Simulation summary

Compound & Space group & System & Functional & Remark & E_vac − EF [eV] \\
\hline
SrCaAg & C2/m & (110) surface, 12.1 Å film & DFT (r2SCAN) & - & 2.50 \\
Ta3Si & #82 & (1 1 0) surface, 14.4 Å thick film & DFT (r2SCAN) & - & 3.84 \\
Nb2W2Mo3 & #12 & (1 0 0) surface, 9.9 Å thick film & DFT (r2SCAN) & - & 3.91 \\
NbSn2S6 & - & substitutional Sb impurity at the Sn site (Sb(Sn)) in a sheet, on 1 of 8 sublattice sites & DFT (r2SCAN) & - & 6.12 \\
FeCo3Ni8 & #162 & (10-10) surface, 3.7 Å thick film & HSEsol & doubtful: the cells may be in different spin or electronic states, so their differences needn't come from the stated change & 4.26 \\
Zr3Ga5 & Cmcm & (110) surface, 11.0 Å film & DFT (r2SCAN) & - & 4.24 \\
YbFe4Ge2 & P42/mnm & (100) surface, 7.1 Å film & DFT-PBEsol & - & 4.52 \\
ScCuGe & #189 & (10-10) surface, 22.3 Å thick film & DFT-PBEsol & - & 3.20 \\
La6AlSb2 & P-62m & (10-10) surface, 7.3 Å film & HSE12 & - & 2.60 \\
SrIn2Bi & #59 & (0 0 1) surface, 15.2 Å thick film & DFT (r2SCAN) & - & 3.35 \\
Sc3Te4 & #12 & (1 1 0) surface, 11.6 Å thick film & DFT (r2SCAN) & - & 4.17 \\
PtAuCuIn & #119 & (1 0 0) surface, 4.0 Å thick film & DFT (r2SCAN) & - & 4.48 \\
Hf8Sn & #139 & (1 0 0) surface, 4.7 Å thick film & DFT-PBEsol & - & 3.62 \\
Sc2CoSi2 & #127 & (1 0 0) surface, 15.2 Å thick film & DFT (r2SCAN) & - & 3.48 \\
AgInSn3 & C2/m & (001) surface, 5.8 Å film & DFT (r2SCAN) & - & 4.28 \\
InPd4Sb3 & - & (010) film, thickness ≈ 11 Å, indices referred to the ordered cell, As substituted for the outermost Sb & HISS+SOC & - & 5.06 \\